Q: What does r²SCAN give for an O atom (bonded to 2 In and 1 Zn; 3.29 Å from the defect) at an O vacancy holding two H (charge 0; as two H on metals; the missing O was bonded to 2 In, 1 Ga and 1 Zn; nearest metals Zn at 2.0 Å, Ga at 2.4 Å, In at 2.5 Å, In at 2.5 Å and Ga at 3.3 Å) in reduced-density amorphous InGaZnO₄ (ρ = 4.75 g cm⁻³) (remark: such values missed their lab check; a learned potential made the glass)?
A: The ¹⁷O NMR quadrupolar coupling parameter C_Q is 4.99 MHz and the η (EFG) is 0.34.